DFT results

When orthorhombic V2IrB2 in Pnnm is calculated with r2SCAN, the elastic constant (C44) is 226 GPa, the elastic constant (C55) is 220 GPa and the elastic constant (C66) is 194 GPa.

We ran HSE06 on orthorhombic RbKPtS2 in Imm2 and found that its computed band gap is 2.41 eV.

We ran r2SCAN on Bi2Zr2O7 in Fd-3m and found that its shear modulus is 76.6 GPa, its Young's modulus is 199 GPa, its Poisson ratio is 0.30, its density is 7.67 g/cm³, its hydrostatic bulk modulus is 166 GPa and its universal anisotropy index is 0.01.

We ran r2SCAN on Zr2Ru in Cmcm and found that its formation energy is -0.45 eV per atom.

We ran HSE06 on trigonal Mo3Te4S2 in P3m1 and found that its computed band gap is 0.00 eV.

When triclinic NaMnBr5 in P-1 is calculated with r2SCAN+U+rVV10, the other spins edge below the valence band top is 0.05 eV and the other spins edge above the conduction band bottom is 2.65 eV.

We ran r2SCAN+rVV10 on trigonal NaTlAg2Te2 in P-3m1 and found that its hole mass (in the ab plane) is 0.34 m_e and its hole mass (along c) is 8.9 m_e.

When MgPd3As in C2/m is calculated with r2SCAN, the states at the Fermi level is 0.38 per eV per atom.

We ran r2SCAN+U+rVV10 on triclinic FeTeBr7 in P1 and found that its shear modulus is 6.9 GPa, its Young's modulus is 17.3 GPa, its Poisson ratio is 0.26, its density is 4.16 g/cm³, its hydrostatic bulk modulus is 12.1 GPa and its universal anisotropy index is 0.08.

We ran r2SCAN+U on cubic Y3Al3Cr2O12 in Ia-3d and found that its computed least direct gap is 3.56 eV.

When rhombohedral MnSc6O12 in R-3 is calculated with r2SCAN+U, the electron mass (in the ab plane) is 0.98 m_e and the electron mass (along c) is 2.0 m_e.

When tetragonal HfTa2Ga4 in I4/mmm is calculated with r2SCAN, the wavelength (dip in reflectance) is 510 nm and the reflectance (dip in reflectance) is 45 %.

When monoclinic CoSn3Te in P21 is calculated with r2SCAN+rVV10, the states at Fermi level with spin-orbit coupling is 0.43 per eV per atom.

We ran r2SCAN on MnAu in P4/mmm and found that its elastic constant (C11) is 141 GPa, its elastic constant (C12) is 120 GPa, its elastic constant (C13) is 109 GPa, its elastic constant (C33) is 144 GPa, its elastic constant (C44) is 70.3 GPa and its elastic constant (C66) is 83.5 GPa.

When rhombohedral Au2BiAs in R-3m is calculated with r2SCAN, the electrons per atom (filled shells, As 4s) is 1.9, the band centre from the Fermi level (filled shells, As 4s) is -11.02 eV, the electrons per atom (filled shells, As 4p) is 3.7 and the band centre from the Fermi level (filled shells, As 4p) is -3.66 eV.

When NH4In(C2O4)2·2H2O in P6222 is calculated with r2SCAN+rVV10 shifted to the HSE06 gap, the onset of direct absorption at 1 per μm is 5.81 eV, the computed onset above band gap is 0.47 eV, the onset of direct absorption at 10 per μm is 6.20 eV, the direct absorption at 589 nm is 0.00 per μm and the efficiency of an ideal solar cell 0.5 μm thick by direct absorption is 0.0 %.

We ran r2SCAN on monoclinic Rb2ReO2F4 in C2/m and found that its formation energy is -2.52 eV per atom.

We ran r2SCAN on orthorhombic Y11Pd4Zn9 in Cmmm and found that its nearest neighbours (Pd–Zn) is 2.83 Å, its nearest neighbours (Y–Pd) is 2.87 Å, its nearest neighbours (Zn–Zn) is 2.97 Å and its nearest neighbours (Y–Zn) is 3.04 Å.

We ran r2SCAN+rVV10 on orthorhombic BaCaZnP2 in Cmc21 and found that its energy above hull is 91 meV/atom, its cohesive energy is 3.72 eV/atom and its density is 3.83 g/cm³.

We ran r2SCAN on orthorhombic Zr4BN2 in Cmcm and found that its elastic constant (C11) is 352 GPa, its elastic constant (C12) is 127 GPa, its elastic constant (C13) is 114 GPa, its elastic constant (C22) is 341 GPa, its elastic constant (C23) is 132 GPa and its elastic constant (C33) is 354 GPa.

We ran r2SCAN on Pd3SbAs in C2/m and found that its permittivity at 633 nm (ε1) is -9.3 and its permittivity at 633 nm (ε2) is 20.

We ran r2SCAN on orthorhombic Cu2CdO3 in Pmmn and found that its formation energy is -0.89 eV per atom.

We ran r2SCAN+rVV10 on triclinic TlS2Cl4 in P1 and found that its electrons per atom (filled shells, Tl 6s) is 1.5, its band centre from the valence band top (filled shells, Tl 6s) is -4.07 eV, its electrons per atom (filled shells, Tl 6p) is 1.0, its electrons per atom (filled shells, S 3p) is 3.8, its electrons per atom (filled shells, Cl 3p) is 5.3 and its band centre from the valence band top (filled shells, Cl 3p) is -1.99 eV.

We ran r2SCAN+rVV10 on orthorhombic RbSm2CuSe4 in Cmcm and found that its shear modulus is 27.4 GPa, its Young's modulus is 69.5 GPa, its Poisson ratio is 0.27, its density is 5.90 g/cm³, its hydrostatic bulk modulus is 49.9 GPa and its universal anisotropy index is 0.45.